DFT results

Within HSE06, the (010) surface of Ga3InPSb3 (P1) (6.4 Å film) (remark: doubtful: it includes the strain energy of another functional's geometry) is found to have a surface energy per unit area of 0.50 J/m2.
The (010) surface of copper indium sulfide (Pna21) (3.9 Å film) was studied in HSE06, where its average nearest-neighbor distance equals 2.303 Å, its extent of the slab's atomic coordinates along the surface normal equals 2.523 Å and its smallest interatomic separation equals 2.234 Å.
Within HSE06, scandium(III) selenide (Fddd) is found to have a volume of 24.2 Å³/atom.
intermetallic VCo5 (C2/m) was studied in r²SCAN (remark: doubtful), where its total magnetic moment per atom equals 1.11 μB per atom.
Within r²SCAN, TaRb2F2Br4 (C2/m) is found to have a theoretical Eg of 0.00 eV.
A sheet of rhombohedral CrCl3 (R-3) (1 layer) was studied in r²SCAN+rVV10, where its total magnetic moment per atom equals 0.75 μB per atom.
The (100) surface of intermetallic Ti2Co2Pd (P4/mbm) (10.1 Å film) was studied in r²SCAN, where its average nearest-neighbor distance equals 2.451 Å, its extent of the slab's atomic coordinates along the surface normal equals 8.610 Å and its smallest interatomic separation equals 2.321 Å.
Substitutional Ga on the Ge site in willemite-type zinc germanate (1 in 6) was studied in SevenNet-l3i5 (machine-learned potential), where its substitution energy equals 1.35 eV.
Within OFR2, intermetallic TiNbRu2 (P4/mmm) (remark: doubtful: it includes the strain energy of another functional's geometry) is found to have a formation energy per atom of -0.49 eV per atom.
Within PET-OMat-S+D3(BJ) (machine-learned potential), a neutral Cd monovacancy in CsNiCl3-type cesium cadmium bromide (30-atom cell, from the pure elements) is found to have a formation energy E_f of 4.12 eV.
The (010) surface of actinium lanthanum sulfide AcLaS4 (Cm) (12.9 Å film) was studied in SCAN, where its conduction band minimum below the vacuum level equals 2.64 eV.
Within GW (G₀W₀@r²SCAN), the cadmium zinc indium oxide CdZnIn4O8 (C2/m) is found to have a theoretical largest eigenvalue gap in the neighborhood of the Fermi level of 1.469 eV and a theoretical HOMO-LUMO gap of 1.469 eV.